Calculated properties

[r2SCAN+rVV10] RbTlCuBr₆ [P1, #1]: shortest Cu–Br bond length = 2.44 angstrom, shortest Tl–Br bond length = 2.62 angstrom, shortest Rb–Br bond length = 3.34 angstrom
[r²SCAN] Cu₁₁Zn [P2/m, #10]: d_NN(Cu–Cu) = 2.51 angstrom, shortest Cu–Zn bond length = 2.53 angstrom
[r2SCAN+rVV10] RbNaAuAs [P2₁/m, #11]: shortest Au–As bond length = 2.51 angstrom, shortest Na–As bond length = 3.08 angstrom, shortest Rb–As bond length = 3.38 angstrom
[r²SCAN] HfPt₄Zn₂In [P4/mmm, #123]: shortest Pt–In bond length = 2.76 angstrom, shortest Pt–Zn bond length = 2.76 angstrom, shortest Hf–Pt bond length = 2.78 angstrom
[r2SCAN+rVV10] PaI₄F [I4/m, #87]: shortest Pa–F bond length = 2.25 angstrom, shortest Pa–I bond length = 2.89 angstrom
[r²SCAN] Li₆CrF₁₂ [R3̄, #148]: shortest Cr–F bond length = 1.74 angstrom, shortest Li–F bond length = 1.91 angstrom
[r2SCAN+rVV10] C₅H₈NO₄Tl [P2₁, #4]: shortest N–H bond length = 1.03 angstrom, shortest C–H bond length = 1.09 angstrom, shortest C–O bond length = 1.25 angstrom, shortest Tl–O bond length = 2.60 angstrom
[r²SCAN] NbNi₉As₂ [P4/mmm, #123]: shortest Ni–As bond length = 2.51 angstrom, shortest Nb–Ni bond length = 2.53 angstrom, d_NN(Ni–Ni) = 2.53 angstrom
[r²SCAN] Mg2PtAg [Pmmm]: shortest Mg–Pt bond length = 2.72 angstrom, shortest Mg–Ag bond length = 2.88 angstrom
[r²SCAN] Na₂Ba₃(CN₂)₄ [P2₁/c, #14]: shortest C–N bond length = 1.23 angstrom, shortest Na–N bond length = 2.43 angstrom, shortest Ba–N bond length = 2.69 angstrom
[r²SCAN] Fr₂MgH₄ [I4/mmm, #139]: shortest Mg–H bond length = 1.92 angstrom, shortest Fr–H bond length = 3.09 angstrom
[r²SCAN] Zn3Rh3O8 [R-3m]: shortest Zn–O bond length = 1.96 angstrom, shortest Rh–O bond length = 2.02 angstrom